Simulation summary

With MACE-MPA-0 (machine-learned potential), we obtain for 4H hexagonal Ag (uniaxially strained by -1.2% along [11-20]) a strain energy E_s of 0.657 meV per atom and an axial stress under uniaxial loading (tensile positive) of -1.012 GPa.
Calculations on SiGe3 (R3m) (+3% (0001) biaxial strain, out-of-plane dimension fixed) with Tersoff (force field) yield a strain energy E_s of 23.77 meV per atom and a direction-averaged in-plane stress σ_ip (positive for tension) of 5.416 GPa.
With r2SCAN meta-GGA, we obtain for InBPSb (R3m) (-0.5% uniaxial strain along [0001]) a strain energy E_s of 0.319 meV per atom and an axial stress under uniaxial loading (tensile positive) of -0.884 GPa.
Calculations on c-BP (uniaxially strained by -1% along [110]) with BLYP yield a strain energy E_s of 1.402 meV per atom and an axial stress under uniaxial loading (tensile positive) of -3.723 GPa.
With mBEEF, we obtain for In2SnS (I-42d) (+1.5% uniaxial strain along [110]) a strain energy E_s of 1.029 meV per atom and an axial stress under uniaxial loading (tensile positive) of 0.747 GPa.
Calculations on hexagonal CdSe (uniaxially strained by -1.5% along [11-20]) with PET-MAD-S 1.6 (machine-learned potential) yield a strain energy E_s of 0.983 meV per atom and an axial stress under uniaxial loading (tensile positive) of -0.684 GPa.
With GGA-PBEsol, we obtain for RbTcF6 (Fm-3m) (+1% equibiaxial strain in (110)) a strain energy E_s of 0.302 meV per atom and a direction-averaged in-plane stress σ_ip (positive for tension) of 0.173 GPa.
With r2SCAN meta-GGA, we obtain for stannite-type Ag2ZnSnS4 (+0.5% equibiaxial strain in (110)) a strain energy E_s of 0.378 meV per atom and a direction-averaged in-plane stress σ_ip (positive for tension) of 0.529 GPa.
With r2SCAN meta-GGA, we obtain for PbCdSnS3 (P3m1) (+0.75% biaxial strain in the (0001) plane) a strain energy E_s of 0.773 meV per atom and a direction-averaged in-plane stress σ_ip (positive for tension) of 0.704 GPa.
With rSCAN, we obtain for Bi2S3 (R-3c) (+1.6% uniaxial strain along [0001]) a strain energy E_s of 0.642 meV per atom and an axial stress under uniaxial loading (tensile positive) of 0.491 GPa.
Calculations on TiSiO4 (I-4) (+1% biaxial strain in the (001) plane) with rigid-ion Morse (force field) yield a strain energy E_s of 1.092 meV per atom and a direction-averaged in-plane stress σ_ip (positive for tension) of 0.871 GPa.
Calculations on In7As2Sb5 (R3m) (uniaxially strained by +0.75% along [11-20]) with r2SCAN meta-GGA yield a strain energy E_s of 0.315 meV per atom and an axial stress under uniaxial loading (tensile positive) of 0.429 GPa.
Calculations on HfTiN2O (I4mm) (+0.8% equibiaxial strain in (110)) with GGA-PBEsol yield a strain energy E_s of 2.164 meV per atom and a direction-averaged in-plane stress σ_ip (positive for tension) of 2.944 GPa.
Calculations on ZnTe (uniaxially strained by -1.2% along [001]) with bond-order (force field) yield a strain energy E_s of 0.506 meV per atom and an axial stress under uniaxial loading (tensile positive) of -0.486 GPa.
Calculations on MgO (Fm-3m) (+1.6% uniaxial strain along [110], other dimensions held) with rigid-ion Morse (force field) yield a strain energy E_s of 2.237 meV per atom and an axial stress under uniaxial loading (tensile positive) of 4.614 GPa.
Calculations on CsK2TlCl4 (P2/m) (+1.6% equibiaxial strain in (001)) with r2SCAN meta-GGA yield a strain energy E_s of 1.084 meV per atom and a direction-averaged in-plane stress σ_ip (positive for tension) of 0.311 GPa.
With GGA-PBEsol, we obtain for Ga3AlPAs3 (Amm2) (+0.75% equibiaxial strain in (001)) a strain energy E_s of 0.903 meV per atom and a direction-averaged in-plane stress σ_ip (positive for tension) of 0.867 GPa.
With PET-MAD-S 1.6 (machine-learned potential), we obtain for Sc2InN3 (P-3m1) (-3.6% equibiaxial strain in (0001)) a strain energy E_s of 47.35 meV per atom and a direction-averaged in-plane stress σ_ip (positive for tension) of -19.15 GPa.
With GGA-PBEsol, we obtain for Cd3HgZn2Te6 (Cm) (+3% (100) biaxial strain, out-of-plane dimension fixed) a strain energy E_s of 15.73 meV per atom and a direction-averaged in-plane stress σ_ip (positive for tension) of 2.455 GPa.
Calculations on Y2In2AlN5 (R-3m) (shear strain of +4.5% between the [0001] and [11-20] directions) with GGA-PBEsol yield a strain energy E_s of 6.969 meV per atom and a shear stress τ of 4.001 GPa.
With GGA-PBEsol, we obtain for MgCu2GeTe4 (I-42m) (+1.5% equibiaxial strain in (001)) a strain energy E_s of 2.220 meV per atom and a direction-averaged in-plane stress σ_ip (positive for tension) of 0.838 GPa.
With r2SCAN+D3(BJ), we obtain for SbSeCl (C2/m) (+2% equibiaxial strain in (100)) a strain energy E_s of 3.070 meV per atom and a direction-averaged in-plane stress σ_ip (positive for tension) of 0.879 GPa.
Calculations on CsRbLiInH6 (P3m1) (+1.6% biaxial strain in the (0001) plane) with GGA-PBEsol yield a strain energy E_s of 1.182 meV per atom and a direction-averaged in-plane stress σ_ip (positive for tension) of 0.698 GPa.
With r2SCAN+rVV10+SOC, we obtain for Na2LaBiTeS3 (Pm) (uniaxially strained by +0.5% along [001]) a strain energy E_s of 0.116 meV per atom and an axial stress under uniaxial loading (tensile positive) of 0.279 GPa.
Calculations on AlB2-type MgB2 (P6/mmm) (+4.5% shear strain between [1-100] and [11-20]) with CHGNet 0.3.0 (machine-learned potential) yield a strain energy E_s of 3.478 meV per atom and a shear stress τ of 2.718 GPa.
Calculations on In5P2As2Sb (Cm) (under uniaxial strain of +1.6% in the [100] direction, other dimensions fixed) with GFN1-xTB (tight binding) yield a strain energy E_s of 1.824 meV per atom and an axial stress under uniaxial loading (tensile positive) of 1.290 GPa.
With GGA-PBEsol, we obtain for MgCd2Zn2O5 (R3m) (-1% equibiaxial strain in (10-10)) a strain energy E_s of 1.347 meV per atom and a direction-averaged in-plane stress σ_ip (positive for tension) of -1.590 GPa.
Calculations on ScAuO2 (R-3m) (+3% equibiaxial strain in (0001)) with MACE-MPA-0+D3(BJ) (machine-learned potential) yield a strain energy E_s of 13.34 meV per atom and a direction-averaged in-plane stress σ_ip (positive for tension) of 5.001 GPa.
With r2SCAN+D3(BJ), we obtain for rhombohedral ZnIn2S4 (+0.5% equibiaxial strain in (0001)) a strain energy E_s of 0.467 meV per atom and a direction-averaged in-plane stress σ_ip (positive for tension) of 0.657 GPa.
With r2SCAN meta-GGA, we obtain for MgZn3O4 (P3m1) (uniaxially strained by +1.5% along [0001]) a strain energy E_s of 1.106 meV per atom and an axial stress under uniaxial loading (tensile positive) of 2.121 GPa.
Calculations on Ag8SF6 (R-3) (+1.5% equibiaxial strain in (10-10)) with r2SCAN meta-GGA yield a strain energy E_s of 0.696 meV per atom and a direction-averaged in-plane stress σ_ip (positive for tension) of 0.472 GPa.
Calculations on CdBeSSe (Pmn21) (+2.4% equibiaxial strain in (001)) with GGA-PBEsol yield a strain energy E_s of 9.562 meV per atom and a direction-averaged in-plane stress σ_ip (positive for tension) of 3.047 GPa.